Calculated properties

Formula & Space group & Method & Heat of formation [eV/atom] \\
\hline
SnNi12Ge3 & P4/mmm & r²SCAN & -0.21 \\
MgPt2Al2 & Pmmn & r²SCAN & -0.93 \\
C16H15NO2 & P-1 & r²SCAN+rVV10 & -0.12 \\
TcCaF6 & R-3 & r²SCAN & -3.16 \\
NaSiH3 & Pnma & r²SCAN & -0.10 \\
CuAsF6 (copper(I) hexafluoroarsenate) & C2/m & r²SCAN & -2.01 \\
Zn15Ag2Y2 & R-3m & r²SCAN & -0.27 \\
Hf3ZrCu2 & P4mm & r²SCAN & -0.15 \\
Co2SrSi & P63/mmc & r²SCAN & -0.28 \\
AsS2 & P-1 & r²SCAN+rVV10 & -0.07 \\
BiIn2Se & I41/amd & r²SCAN+rVV10 & -0.30 \\
NpPtNi2O8 & Cmmm & r²SCAN+U & -1.60 \\
Ga2ZnRhBa & P4/mmm & r²SCAN & -0.54 \\
SrMo6Se4S4 & P1 & r²SCAN & -0.96 \\
IrBiY2O8 & Cmmm & r²SCAN & -2.13 \\
LaCo9Si4 & I4/mcm & r²SCAN & -0.39 \\
AlZr6As2 & P-62m & r²SCAN & -0.83 \\
InZnCa & Pnma & r²SCAN & -0.47 \\
AlGa3In & C2/m & r²SCAN & 0.10 \\
ZnCu3Y2Ge4 & P-4m2 & r²SCAN & -0.50 \\
C4H8GeO8 & P21/c & r²SCAN+rVV10 & -0.96 \\
Zn2Tl3F7 & I4/mmm & r²SCAN & -2.27 \\
Zn2Ni5Nb & I4/mmm & r²SCAN & -0.27 \\
ZrAgBa2S5 & Cmc21 & r²SCAN+rVV10 & -1.70 \\
Y3Al & Pmmn & r²SCAN & -0.18 \\
CuAu3Al2 & Imma & r²SCAN & -0.26 \\
C22H14N4O4 & P-1 & r²SCAN+rVV10 & 0.03 \\
InTlCl3 & P-3 & r²SCAN+rVV10 & -1.30 \\
Pt3Rh & I4/mmm & r²SCAN & -0.03 \\
IrTa2S6 & C2/m & r²SCAN+rVV10 & -0.96 \\
PaTa6Cl18 & R-3 & r²SCAN+rVV10 & -1.72 \\
USeI & Pmmn & r²SCAN+rVV10 & -1.38 \\